[LAK ΔSCF on r²SCAN geometries] amorphous InGaZnO4, In atom (with a share of the trapped electrons; neighbours O at 2.16, 2.16, 2.21 and 2.29 Å; nearest metal Zn at 2.79 Å; 1.71 Å from the defect) at an O vacancy (charge 0; the missing O was bonded to 1 In and 3 Zn; nearest metals Zn at 1.6 Å, In at 1.7 Å, Zn at 1.8 Å, Zn at 2.8 Å and Zn at 3.3 Å) (remark: not checked against measurements; a learned potential made the glass; includes a lasting rearrangement of the glass): In 3d core-level binding energy shift relative to the In average in the defect-free film = -0.54 eV
[r²SCAN ΔSCF] amorphous In-Ga-Zn oxide (In:Ga:Zn = 1:3:2), metal with a share of the trapped electrons at an O vacancy (charge 0) (remark: not checked against measurements; a learned potential made the glass): In 3d chemical shift with respect to the average In 3d binding energy in the defect-free film, highest of 7 sites where that atom is indium = 0.07 eV, 1-sigma scatter of the In 3d core-electron binding energy shift (ΔCEBE) across 7 sites where the atom concerned is indium = 0.24 eV, avg. ΔBE(Zn 2p) (4 Zn sites, vs. mean Zn BE of the defect-free film) = -0.06 eV, lowest shift in Zn 2p core-electron binding energy (ΔCEBE) among 4 zinc sites, measured from the zinc mean in the defect-free film = -0.11 eV, Zn 2p chemical shift with respect to the average Zn 2p binding energy in the defect-free film, highest of 4 sites where that atom is zinc = 0.04 eV, 1-sigma scatter of the Zn 2p core-electron binding energy shift (ΔCEBE) across 4 sites where the atom concerned is zinc = 0.07 eV
[HSE06 ΔSCF on r²SCAN geometries] zinc-blende InP (F-43m), O on P's site next to interstitial H, charge +2, atom: In with 1 O at 2.29 Å and 3 P at 2.53 to 2.56 Å, 2.3 Å from the defect (remark: such values missed their lab check, which had only other elements; one k-point can split like atoms by about 0.3 eV): In 3d core-level shift (CLS) referenced to the ideal bulk crystal = 0.87 eV
[LAK ΔSCF on r²SCAN geometries] amorphous In-Ga-Zn-O (In:Ga:Zn = 2:1:1), In atom (with a share of the trapped electrons; neighbours O at 2.11, 2.20, 2.28 and 2.28 Å; nearest metal In at 2.91 Å; 2.24 Å from the defect) at an O vacancy (charge 0; the missing O was bonded to 4 In; nearest metals In at 1.9 Å, In at 2.2 Å, In at 2.6 Å, In at 2.7 Å and Zn at 3.2 Å) (remark: not checked against measurements; a learned potential made the glass): In 3d core-level binding energy shift relative to the In average in the defect-free film = -0.64 eV
[HSE06 ΔSCF on r²SCAN geometries] amorphous In-Ga-Zn-O (In:Ga:Zn = 2:2:1), In atom (with a share of the trapped electrons; neighbours O at 2.10, 2.15, 2.21 and 2.53 Å; nearest metal In at 2.83 Å; 4.74 Å from the defect) at interstitial H (charge -1; as a hydroxyl; nearest metals Ga at 2.4 Å, In at 2.6 Å, In at 2.7 Å, In at 3.2 Å and In at 3.2 Å) (remark: not checked against measurements; a learned potential made the glass; metals trap two of the electrons, and in HSE06 such forms are almost never as stable as charge +1; includes a lasting rearrangement of the glass; without the cell's charged background, about 0.2 eV higher per unit of positive charge): In 3d core-level binding energy shift relative to the In average in the defect-free film = -0.57 eV
[HSE06 ΔSCF on r²SCAN geometries] amorphous In-Ga-Zn oxide (In:Ga:Zn = 1:1:4), In atom (neighbours O at 2.07, 2.10, 2.15, 2.21 and 2.21 Å; nearest metal Zn at 3.04 Å), defect-free, quenched sample 2 (remark: not checked against measurements; a learned potential made the glass): In 3d core-level binding energy shift relative to the In average in the defect-free film = 0.12 eV
[PBEsol ΔSCF on HSE06 geometries] amorphous SiO2 on amorphous InGaZnO4, In atom (bonded to 4 O at 2.09 to 2.15 Å and 1 F at 2.10 Å; bonded to the added F; 0.8 Å into the amorphous InGaZnO4 from the interface) at an O vacancy with added 2 F (charge 0; 1.3 Å into the amorphous InGaZnO4 from the interface) in a stack (remark: atoms' shifts narrowly missed their lab check; one small model of the interface; a final state kept from drawing electrons into an empty level): XPS binding-energy shift of In 3d from the same atom's defect-free value = 0.35 eV, contribution of initial-state effects to the indium 3d XPS shift compared with the same atom without the defect = 0.27 eV, In 3d chemical shift due to final-state effects, relative to the same atom in the defect-free system = 0.08 eV
[r²SCAN ΔSCF] non-crystalline In-Ga oxide of metal composition In:Ga = 3:1, metal atom (of those within 4 Å) whose 1s level changes most at an O vacancy (charge +2) (remark: not checked against measurements; a learned potential made the glass; without the cell's charged background, about 0.2 eV higher per unit of positive charge; some sites include a lasting rearrangement of the glass): mean shift in In 3d core-electron binding energy (ΔCEBE) across the 7 sites whose first coordination shell is 5 O, measured from the In average in the defect-free film = 0.20 eV, mean shift in In 3d core-electron binding energy (ΔCEBE) across the 3 sites whose first coordination shell is 6 O, measured from the In average in the defect-free film = 0.34 eV
[LAK ΔSCF on r²SCAN geometries] amorphous In-Ga oxide (In:Ga = 2:1), In atom (neighbours O at 2.16, 2.20, 2.24, 2.24 and 2.27 Å; H at 1.90 Å; nearest metal In at 3.27 Å; 1.9 Å from the defect) at an O vacancy holding two H (charge +2; as one H on metal and a hydroxyl; the missing O was bonded to 4 In; nearest metals In at 2.1 Å, In at 2.2 Å, In at 2.3 Å, In at 2.6 Å and In at 3.6 Å) (remark: not checked against measurements; a learned potential made the glass; without the cell's charged background, about 0.2 eV higher per unit of positive charge): In 3d core-level binding energy shift relative to the In average in the defect-free film = 0.12 eV
[r²SCAN ΔSCF] bixbyite diindium trioxide (No. 206), H–F defect pair (H(i)–F(i)), charge 0, atom: In with 5 O at 2.11 to 2.21 Å and 1 F at 2.14 Å, 2.1 Å from the defect (remark: such values missed their lab check, which had only other elements): indium 3d core-electron binding energy minus its value at the same site in the defect-free lattice = 0.09 eV, In 3d core-level shift with respect to the site-averaged pristine bulk value = 0.10 eV, initial-state contribution to the In 3d core-level shift relative to the same site in the perfect crystal = 0.02 eV, final-state term of the In 3d CLS (referenced to the equivalent site in the defect-free bulk) = 0.07 eV
[r²SCAN ΔSCF] amorphous In-Ga-Zn-O (In:Ga:Zn = 3:1:1), In atom (neighbours O at 2.12, 2.13, 2.14, 2.17, 2.28 and 2.32 Å; nearest metal In at 3.05 Å; 2.68 Å from the defect) at interstitial H (charge +1; as a hydroxyl; nearest metals In at 2.6 Å, Zn at 2.7 Å, In at 2.7 Å, Ga at 2.7 Å and In at 2.8 Å) (remark: not checked against measurements; a learned potential made the glass; without the cell's charged background, about 0.2 eV higher per unit of positive charge): In 3d core-level binding energy shift relative to the In average in the defect-free film = 0.25 eV
[r²SCAN ΔSCF] non-crystalline In-Zn oxide of metal composition In:Zn = 2:1, In atom (neighbours O at 2.08, 2.15, 2.18, 2.22, 2.29 and 2.34 Å; nearest metal In at 3.23 Å; 3.3 Å from the defect) at an O vacancy (charge +2; the missing O was bonded to 3 In and 1 Zn; nearest metals Zn at 1.9 Å, In at 2.1 Å, In at 2.4 Å, In at 2.9 Å and In at 3.3 Å) (remark: not checked against measurements; a learned potential made the glass; includes a lasting rearrangement of the glass; without the cell's charged background, about 0.2 eV higher per unit of positive charge): In 3d core-level binding energy shift relative to the In average in the defect-free film = 0.40 eV
[r²SCAN ΔSCF] amorphous In-Ga-Zn oxide (In:Ga:Zn = 10:1:1), In atom (with a share of the trapped electrons; neighbours O at 2.16, 2.17, 2.18, 2.23 and 2.33 Å; nearest metal In at 3.15 Å; 2.03 Å from the defect) at an O vacancy (charge 0; the missing O was bonded to 3 In; nearest metals In at 1.9 Å, In at 2.0 Å, In at 2.3 Å, In at 3.5 Å and In at 3.8 Å) (remark: not checked against measurements; a learned potential made the glass; it may ionize in a larger cell): In 3d core-level binding energy shift relative to the In average in the defect-free film = -0.39 eV
[PBEsol ΔSCF on HSE06 geometries] HfO2 on the In-terminated InP(001) surface, In atom (bonded to 1 H at 1.75 Å, 2 O at 2.19 to 2.43 Å and 2 P at 2.51 to 2.58 Å; 0.9 Å into the InP from the interface) in a stack (remark: atoms' shifts narrowly missed their lab check; one small model of the interface): core-level shift (CLS) of In 3d from its mean binding energy at interior sites of the InP = -0.33 eV, ΔEB(In 3d, initial state) relative to the InP interior mean = -0.61 eV, ΔBE(In 3d) from final-state screening (vs. InP interior average) = 0.28 eV
[LAK ΔSCF on r²SCAN geometries] amorphous In-Ga-Zn-O (In:Ga:Zn = 2:1:3), In atom (with a share of the trapped electrons; neighbours O at 2.15, 2.31, 2.35 and 2.40 Å; nearest metal Zn at 2.76 Å; 4.5 Å from the defect) at interstitial H (charge -1; as a hydroxyl; nearest metals Zn at 2.4 Å, Zn at 2.6 Å, In at 2.7 Å, In at 2.7 Å and Zn at 2.8 Å) (remark: not checked against measurements; a learned potential made the glass; it may ionize in a larger cell; metals trap two of the electrons, and in HSE06 such forms are almost never as stable as charge +1; includes a lasting rearrangement of the glass; without the cell's charged background, about 0.2 eV higher per unit of positive charge): In 3d core-level binding energy shift relative to the In average in the defect-free film = -0.62 eV
[LAK ΔSCF on r²SCAN geometries] amorphous In-Ga-Zn oxide (In:Ga:Zn = 3:1:2), In atom (with a share of the trapped electrons; neighbours O at 2.14, 2.18, 2.22, 2.23 and 2.40 Å; nearest metal Ga at 3.06 Å; 1.94 Å from the defect) at an O vacancy (charge 0; the missing O was bonded to 2 In, 1 Ga and 1 Zn; nearest metals Ga at 1.5 Å, In at 1.9 Å, Zn at 2.0 Å, In at 2.6 Å and Ga at 3.0 Å) (remark: not checked against measurements; a learned potential made the glass): In 3d core-level binding energy shift relative to the In average in the defect-free film = -0.50 eV
[LAK ΔSCF on r²SCAN geometries] amorphous In-Ga-Zn-O (In:Ga:Zn = 1:3:6), In atom (neighbours O at 2.17, 2.17, 2.19, 2.21, 2.21 and 2.24 Å; nearest metal Zn at 2.97 Å), defect-free, quenched sample 1 (remark: not checked against measurements; a learned potential made the glass): In 3d core-level binding energy shift relative to the In average in the defect-free film = -0.14 eV
[HSE06 ΔSCF on r²SCAN geometries] amorphous In-Ga-Zn oxide (In:Ga:Zn = 5:1:6), In atom (with a share of the trapped electrons; neighbours O at 2.10, 2.16 and 2.23 Å; nearest metal Zn at 2.56 Å; 3.57 Å from the defect) at interstitial H (charge -1; as a hydroxyl; nearest metals In at 2.2 Å, Zn at 2.4 Å, Zn at 2.5 Å, In at 2.5 Å and In at 2.9 Å) (remark: not checked against measurements; a learned potential made the glass; metals trap two of the electrons, and in HSE06 such forms are almost never as stable as charge +1; includes a lasting rearrangement of the glass; without the cell's charged background, about 0.2 eV higher per unit of positive charge): In 3d core-level binding energy shift relative to the In average in the defect-free film = -0.51 eV